First-principles data

A suspended (100)-oriented film, 0.77 nm in thickness, of Ir (space group Fm-3m, #225) (4-atomic-layer slab, ordered O adsorption on the top side at a coverage of 6.7 × 10¹⁴ atoms/cm², conduction along [011] at 300 K) was studied in PBEsol on rescaled r2SCAN geometries (remark: not checked against measurements), where its width-normalised Sharvin conductance G$_{Sh}$/W equals 13.1 G₀/nm, its Sharvin conductance per unit cross section G$_{Sh}$/A equals 1.32 ×10¹⁵ S/m², its area-normalized ballistic conductance relative to bulk equals 0.647, its conductivity normalised by its bulk value at the same constant τ equals 0.381 and its ballistic conductance relative to the clean film along the same crystal direction equals 0.589.
Within DFT (r2SCAN), a suspended (111)-oriented film, 0.42 nm in thickness, of RuSi (space group Pm-3m, #221) (thickness 5 atomic layers, two Si-terminated surfaces, T = 300 K, I ∥ [10-1]) (remark: not checked against measurements) is found to have a ballistic conductance per width G/W at -0.2 eV relative to the Fermi level of 3.97 G₀/nm, a ballistic conductance per width G/W at -0.1 eV relative to the Fermi level of 4.24 G₀/nm, a ballistic conductance per width G/W at +0.1 eV relative to the Fermi level of 5.07 G₀/nm and a ballistic conductance per width G/W at +0.2 eV relative to the Fermi level of 4.35 G₀/nm.